Calculated properties

monoclinic hafnium(IV) oxide, Sr replacing Hf complexed with N replacing O; PBE0 (remark: the host may rearrange around N_O–Sr_Hf(+4); N_O–Sr_Hf(+4) may not be converged; the host may rearrange around Sr_Hf(0)); complex binding energy for (N_O-Sr_Hf)•••• formed from N_O•••• + Sr_Hf× (positive means attraction): 1.89 eV